DFT results

[r²SCAN+rVV10] GaSe₂Tl [I4/mcm, no. 140], (100)-oriented surface: surface energy γ = 0.34 J/m2
[r2SCAN] ordered Hf₀.₇₅Zr₀.₂₅ [P6₃/mmc, no. 194], (101̄0)-oriented surface: surface energy γ = 1.96 J/m2
[r2SCAN] C₂GaNb₅ [Immm, no. 71], (015)-oriented surface: surface energy γ = 2.34 J/m2
[r²SCAN+rVV10] Cu₂O₂S₂Sr₂Zn [I4/mmm, no. 139], (116)-oriented surface: surface energy γ = 0.99 J/m2
[r2SCAN] CaNbO₆SrTi [F4̄3m, no. 216], (110)-oriented surface: surface energy γ = 1.30 J/m2
[r²SCAN+rVV10] huntite-type B₄Ga₃O₁₂Y, (314̄2)-oriented surface: surface energy γ = 1.46 J/m2
[r2SCAN] ordered HgSn₀.₅Si₀.₅P₂ [I4̄, no. 82], (112)-oriented surface: surface energy γ = 0.69 J/m2
[r2SCAN] B₂CrV [Amm2, no. 38], (111)-oriented surface, no spin: surface energy γ = 3.12 J/m2
[r²SCAN+rVV10] CuIn5Te8 [P-4], (102) surface (remark: may be polar): surface energy γ = 0.50 J/m2
[r2SCAN] Heusler Fe₂SiV, (331)-oriented surface: surface energy γ = 2.63 J/m2
[r2SCAN] Ba₂MoO₆Sr [P2₁/c, no. 14], (113̄)-oriented surface: surface energy γ = 0.85 J/m2
[r2SCAN] PSbSr₂Zn [Cmc2₁, no. 36], (021)-oriented surface (remark: may be polar): surface energy γ = 0.77 J/m2
[r2SCAN] CuGa₂Sc₃ [P3̄m1, no. 164], (011̄3)-oriented surface: surface energy γ = 1.39 J/m2
[r²SCAN+rVV10] Sc₅SiTe₅ [C2/m, no. 12], (101)-oriented surface: surface energy γ = 0.64 J/m2
[r²SCAN+rVV10] tetragonal scheelite BiO₄V, (112)-oriented surface: surface energy γ = 0.71 J/m2
[r²SCAN+rVV10] ordered ZnSe₀.₂S₀.₈ [I4̄m2, no. 119], (101)-oriented surface: surface energy γ = 0.76 J/m2